* CdN2Si (space group Pna2_1): r²SCAN+SOC (remark: doubtful: it includes the strain energy of another functional's geometry) formation energy -0.73 eV atom⁻¹
* MgB7 (space group Imma): LDA+SOC formation energy -0.15 eV atom⁻¹
* S2Se2SnZr (space group C2/m): DFT-LDA (remark: doubtful: it includes the strain energy of another functional's geometry) formation energy -0.90 eV atom⁻¹
* NbS6V (space group P-1): MACE-MPA-0 (machine-learned potential) (remark: doubtful: it includes the strain energy of another functional's geometry) formation energy -0.68 eV atom⁻¹
* Au7Cu2 (space group P-31m): PET-OMAD-S (machine-learned potential) formation energy 0.00 eV atom⁻¹
* MoW2O8 (space group Amm2): HSE formation energy -1.95 eV atom⁻¹
* AlF6In2 (space group C2/m): HSE (remark: doubtful: it includes the strain energy of another functional's geometry) formation energy -2.78 eV atom⁻¹
* Hf2S3Te (space group Pm): DFT-LDA (remark: doubtful: it includes the strain energy of another functional's geometry) formation energy -1.46 eV atom⁻¹
* Cd3STe3Zn (space group Amm2): vdW-DF-cx (remark: doubtful: it includes the strain energy of another functional's geometry) formation energy -0.36 eV atom⁻¹
* cubic magnesium nitride: r²SCAN+rVV10 formation energy -0.96 eV atom⁻¹; vs experiment: formation enthalpy = -116 kcal/mol (298 K)
* CoNiRu (space group Pmm2): MACE-MPA-0 (machine-learned potential) formation energy 0.11 eV atom⁻¹
* Ge2La2NSc2 (space group I4/mmm): N12 (remark: doubtful: it includes the strain energy of another functional's geometry) formation energy -1.14 eV atom⁻¹
* Y2Ni6AlTl3 (space group C2/m): PET-OMat-S (machine-learned potential) formation energy -0.17 eV atom⁻¹
* LaPdIn (space group P-62m): HSE (remark: doubtful: it includes the strain energy of another functional's geometry) formation energy -0.97 eV atom⁻¹
* BiSc5Te4 (space group Immm): r²SCAN formation energy -1.21 eV atom⁻¹
* InAlSeS (space group Pnma): rev-vdW-DF2 formation energy -0.77 eV atom⁻¹
* F3Ir2O2 (space group C2/c): DFT-LDA (remark: doubtful: it includes the strain energy of another functional's geometry) formation energy -1.41 eV atom⁻¹
* S3SeSnTi (space group P3m1): r²SCAN+D3(BJ) formation energy -0.99 eV atom⁻¹
* CaPPd (space group Pmc2_1): GGA-PBEsol formation energy -1.06 eV atom⁻¹
* Sr3Zn11 (space group Immm): MS-PBEl (remark: doubtful: it includes the strain energy of another functional's geometry) formation energy -0.16 eV atom⁻¹
* Hg2MgTe5Zn2 (space group R3m): PET-OMAD-S (machine-learned potential) formation energy -0.36 eV atom⁻¹
* hafnium diselenide (space group Pca2_1): MS0 (remark: doubtful: it includes the strain energy of another functional's geometry) formation energy -1.19 eV atom⁻¹
* LaY2Cu (space group P4/mmm): r²SCAN formation energy -0.09 eV atom⁻¹
* IrSbTe (space group P2_13): PET-MAD-S 1.6 (machine-learned potential) formation energy -0.48 eV atom⁻¹
* Al2As2In4P3Sb (space group R3): MS0 (remark: doubtful: it includes the strain energy of another functional's geometry) formation energy -0.31 eV atom⁻¹
* Mo5Al3 (space group I4/mcm): vdW-DF3-opt2 (remark: doubtful: it includes the strain energy of another functional's geometry) formation energy -0.13 eV atom⁻¹
* Pt2S6Zr (space group C2/m): SevenNet-l3i5+D3(BJ) (machine-learned potential) formation energy -0.82 eV atom⁻¹
* GePdY2 (space group Amm2): MACE-MPA-0 (machine-learned potential) formation energy -0.91 eV atom⁻¹
* cesium uranate (space group I4/mmm): optPBE-vdW (remark: doubtful: it includes the strain energy of another functional's geometry) formation energy -2.88 eV atom⁻¹; vs experiment: formation enthalpy = -461 kcal/mol, or -2.856 eV/atom (298 K)
* AlCa2GaO2Y4 (space group I4/mmm): SevenNet-0 (machine-learned potential) formation energy -1.45 eV atom⁻¹
* NbRu6Ti5 (space group Immm): r²SCAN formation energy -0.76 eV atom⁻¹
* Hf2VZn (space group P4/mmm): HSE (remark: doubtful: it includes the strain energy of another functional's geometry) formation energy 0.00 eV atom⁻¹